Calculated properties

At the r²SCAN+rVV10//rev-vdW-DF2 level, the surface reaction CH$_{2}$CHCH$_{2}$O(ads) + O(ads) → CHCHCH$_{2}$O(ads) + OH(ads) on Co(0001) (remark: not checked against measurements) shows an energy of reaction with all species adsorbed separately of 0.36 eV.
At the rev-vdW-DF2 level, N$_{2}$(ads) → 2 N(ads) on Mo(110) covered with 7.1 NH nm⁻² (1.12 nm² cell) (remark: not checked against measurements; the layer has a lower arrangement that the search missed; the search may have missed a lower arrangement of the layer) shows an energy of reaction with all species adsorbed separately of -2.19 eV.
At the r²SCAN+rVV10//rev-vdW-DF2 level, the loss of one H atom from adsorbed CH$_{3}$N(CH$_{2}$)CH$_{2}$CH(CH$_{3}$)O to the Ni(111) surface, leaving CH$_{3}$N(CH)CH$_{2}$CH(CH$_{3}$)O* and H* (remark: not checked against measurements) shows an energy of reaction with all species adsorbed separately of -0.01 eV.
According to PBE0-D3(BJ) on r²SCAN+rVV10 geometries, the reaction Si-C + H2 → Si-H + H-C of one molecule with one Si-C bond in a-SiBCN containing 8 at.% H (Si$_{28}$B$_{24}$N$_{54}$C$_{8}$H$_{10}$ cell) (at one 1.82 Å bond picked for a low transition state, with the attacked Si bonded to 3 N and 1 C, and the leaving C to 1 B and 2 Si at angles of 106° and 133° to the bond) (remark: the same calculation in r2SCAN+rVV10 missed its lab check on reaction energies; the glass is a bond-switching model; other bonds change too; this glass's gap and easiest reactions may be those of defects; the attacked bond doesn't fully break; counted from a lower form of the glass) has a reaction energy relative to the gas-phase molecule and the pristine glass (negative = exothermic) of 0.27 eV.
At the RPBE//r²SCAN+rVV10 level, the etch step (*N)2TiF2 + H2O(g) → (*N)TiF2(OH) + *NH (H2O breaking the Ti-N back bond; once the site has reacted with 1 HF; Ti in place of the reacting Si atom; the site also has a dative bond to *NH2) on β-Si$_{3}$N$_{4}$(0001) with NH$_{2}$ and NH coverages of 6.0 and 6.0 nm⁻² (1.50 nm² cell) (remark: not checked against measurements; other bonds change too) shows a reaction energy from separated reactants to product at the most favorable site found of -0.83 eV.
According to RPBE//rev-vdW-DF2, CH$_{2}$NH_ads → CHNH_ads + H_ads on silicon-terminated TaSi$_{2}$(10$\bar{1}$2) (remark: not checked against measurements; the surface itself rearranges) has an energy of reaction with all species adsorbed separately of 0.24 eV.
At the optB88-vdW//rev-vdW-DF2 level, CH$_{3}$ ligand loss (Al(Me-amd)(CH$_{3}$)* → Al(Me-amd)* + CH$_{3}$*) on IrAl(110) with mixed Al/Ir termination (Me-amd: N,N'-dimethylacetamidinate) (remark: this method puts whole depositions too far uphill) shows an energy of reaction with all species adsorbed separately of 0.01 eV.
At the r²SCAN+rVV10 level, the reaction [CHO2]* + Ru(EtCp)2 → EtCp* + [CHO2]Ru(EtCp) (Ru(EtCp)2 = bis(ethylcyclopentadienyl)ruthenium) at a full inhibitor layer of HCOOH (bound by HCOOH + OH* → CHO2* + H2O; 1.4 per nm²), less one molecule per cell, on methylated amorphous SiO2 (a model of SiOCH), with 2.8 Si-CH3 and 1.4 OH per nm² (1.45 nm² cell) (remark: not checked against measurements; one patch of a glass that a learned potential made; the slab may have a lower form) shows a ΔE$_{r}$ for forming the adsorbed products from the non-interacting reactants of 1.80 eV and an E(separated products) − E(separated reactants) of 2.97 eV.